According to r2SCAN meta-GGA, ordered ScSe₀.₅S₀.₅ (R-3m) (remark: without LO-TO splitting) has a highest-frequency Γ mode without LO–TO splitting of 345 cm-1.

At the DFT (PBEsol) level, CaPb₂SnTe₄ (P2/m) (remark: without LO-TO splitting) shows a highest-frequency Γ mode without LO–TO splitting of 169 cm-1.

At the PET-OMat-S (machine-learned potential) level, Cd5ZnSe4Te2 (P3m1) (remark: without LO-TO splitting) shows a highest-frequency Γ mode without LO–TO splitting of 203 cm-1.

At the r2SCAN meta-GGA level, ordered Cd₀.₂₅Hg₀.₂₅Zn₀.₅Se (R3m) (remark: without LO-TO splitting) shows a highest-frequency Γ mode without LO–TO splitting of 224 cm-1.

According to DFT (PBEsol), BiNa₂Te₄Y (P2/m) (+1% biaxial strain parallel to (100)) (remark: without LO-TO splitting) has a highest-frequency Γ mode without LO–TO splitting of 169 cm-1.

At the PET-OMat-S (machine-learned potential) level, Br₄Cl₂Cs₂Te (I4/mmm) (cell parameters taken from Rb₂TeCl₂Br₄) (remark: without LO-TO splitting) shows a highest-frequency Γ mode without LO–TO splitting of 242 cm-1.

At the HISS level, L12 TiPd3 (Pm-3m) (+0.75% biaxial strain in the (111) plane) (remark: without LO-TO splitting) shows a highest-frequency Γ mode without LO–TO splitting of 223 cm-1.

At the DFT (PBEsol) level, C₂SiTi₂W (P6₃/mmc) (remark: without LO-TO splitting) shows a highest-frequency Γ mode without LO–TO splitting of 669 cm-1.

At the DFT (PBEsol) level, Ni₃Sn (Pm-3m) (cell parameters taken from Ni₃Ga) (remark: without LO-TO splitting) shows a highest-frequency Γ mode without LO–TO splitting of 341 cm-1.

According to DFT (PBEsol), FeSi2 (P4/mmm) (-2% uniaxial strain along [001]) (remark: without LO-TO splitting) has a highest-frequency Γ mode without LO–TO splitting of 589 cm-1.

At the DFT (PBEsol) level, GaPPt₅ (P4/mmm) (cell parameters taken from Pt₅SnP) (remark: without LO-TO splitting) shows a highest-frequency Γ mode without LO–TO splitting of 324 cm-1.

According to DFT (PBEsol), Al₆Ge₂Rh (P-62m) (remark: without LO-TO splitting) has a highest-frequency Γ mode without LO–TO splitting of 333 cm-1.

At the r2SCAN meta-GGA level, TaPd2 (Immm) (+2.4% biaxial strain in the (001) plane) (remark: without LO-TO splitting) shows a highest-frequency Γ mode without LO–TO splitting of 206 cm-1.

According to DFT (PBEsol), AsIn₅N₂Sb₂ (Cm) (remark: without LO-TO splitting) has a highest-frequency Γ mode without LO–TO splitting of 506 cm-1.

At the rVV10 level, Ga₃Se₂Te (Cm) (remark: without LO-TO splitting) shows a highest-frequency Γ mode without LO–TO splitting of 278 cm-1.

According to r2SCAN meta-GGA, BiCuO₈W₂ (P1) (-0.5% biaxial strain parallel to (001)) (remark: without LO-TO splitting) has a highest-frequency Γ mode without LO–TO splitting of 892 cm-1.

At the rVV10 level, ordered Ta₀.₅Nb₀.₅SSe (P3m1) (remark: without LO-TO splitting) shows a highest-frequency Γ mode without LO–TO splitting of 357 cm-1.

According to r2SCAN meta-GGA, CuKMgSe₂ (P2/c) (at 6 GPa) (remark: without LO-TO splitting) has a highest-frequency Γ mode without LO–TO splitting of 404 cm-1.

According to HSE06 hybrid DFT, CuGe₂MnY (I-4m2) (uniaxial strain ∥ [110]: -0.75%) (remark: without LO-TO splitting) has a highest-frequency Γ mode without LO–TO splitting of 259 cm-1.

At the DFT (PBEsol) level, Al₂CaMgPt₂ (P-3m1) (remark: without LO-TO splitting) shows a highest-frequency Γ mode without LO–TO splitting of 347 cm-1.

At the DFT (PBEsol) level, Hg3Zn2S4Te (R3m) (remark: without LO-TO splitting) shows a highest-frequency Γ mode without LO–TO splitting of 323 cm-1.

At the rVV10 level, S₄Se₆Sn₄Ti (P3m1) (remark: without LO-TO splitting) shows a highest-frequency Γ mode without LO–TO splitting of 307 cm-1.

At the r2SCAN meta-GGA level, full-Heusler Co₂MnSi (remark: without LO-TO splitting) shows a highest-frequency Γ mode without LO–TO splitting of 327 cm-1.

At the BEEF-vdW level, ordered Sc₀.₅Al₀.₅N (R3m) (+1% biaxial strain parallel to (0001)) (remark: without LO-TO splitting) shows a highest-frequency Γ mode without LO–TO splitting of 669 cm-1.

At the SevenNet-0 (machine-learned potential) level, CoGa₂Ni (P4/mmm) (remark: without LO-TO splitting) shows a highest-frequency Γ mode without LO–TO splitting of 251 cm-1.

According to PET-MAD-S 1.6 (machine-learned potential), BeS₄Te₂Zn₅ (P3m1) (remark: without LO-TO splitting) has a highest-frequency Γ mode without LO–TO splitting of 480 cm-1.

According to PET-OMat-S (machine-learned potential), D022-GaMn₃ (remark: without LO-TO splitting) has a highest-frequency Γ mode without LO–TO splitting of 269 cm-1.

At the HSE06 hybrid DFT level, In2GaAlAs3P (Cm) (-2% biaxial strain in the (001) plane) (remark: without LO-TO splitting) shows a highest-frequency Γ mode without LO–TO splitting of 371 cm-1.

At the MACE-MPA-0+D3(BJ) (machine-learned potential) level, RbLiCdO2 (C2/m) (remark: without LO-TO splitting) shows a highest-frequency Γ mode without LO–TO splitting of 481 cm-1.

According to PET-OMAD-S (machine-learned potential), AsLuO₈PY (I-4m2) (remark: without LO-TO splitting) has a highest-frequency Γ mode without LO–TO splitting of 1003 cm-1.

According to DFT (PBEsol), AgMg₂Y (F-43m) (remark: without LO-TO splitting) has a highest-frequency Γ mode without LO–TO splitting of 249 cm-1.

According to DFT (PBEsol), Ba₂Br₂CaClSb (P4/mmm) (remark: without LO-TO splitting) has a highest-frequency Γ mode without LO–TO splitting of 157 cm-1.